Computed values

A15 Nb₃Au | PBEsol | bulk modulus K: 202 GPa